DFT (PBEsol) predicts that AuMg2AlTe4 (I-42m, no. 121) (external pressure of 1.5 GPa) has a lattice parameter along the a axis of 6.255 angstrom, a unit-cell parameter c of 12.41 angstrom, a density ρ of 5.356 g cm⁻³, a nearest-neighbor distance averaged over all atoms of 2.654 angstrom and an average Au-site bond length (4 nearest neighbors) of 2.716 angstrom.
DFT (r2SCAN) predicts that In3Se2S2 (C2/m) has a lattice parameter along the a axis of 12.91 angstrom, a cell parameter along the b axis of 3.886 angstrom, a unit-cell parameter c of 6.771 angstrom, a density ρ of 5.595 g cm⁻³, a nearest-neighbor distance averaged over all atoms of 2.686 angstrom and a conventional unit cell angle β of 98.23 °.